When Mn2Rh3Ge (P-3m1) is calculated with PBEsol+DMFT, the maximum dynamically screened moment of a d shell in the paramagnetic state is 3.878 μB and the largest instantaneous d-shell moment m_inst is 3.990 μB.
When C18H10Cl2As2 (P2_1/c) is calculated with HSE06+D3, the electron effective mass is 2.44 mₑ.